First-principles data

ωB97X-D3(BJ) predicts that the gas-phase insertion NbI5 + SiCl2 → Nb(SiCl2I)I4 (remark: the bond is only partly broken in the product) has a Hirshfeld charge on the Nb in the product of 0.38 e and a Hirshfeld charge on the Si in the product of 0.14 e.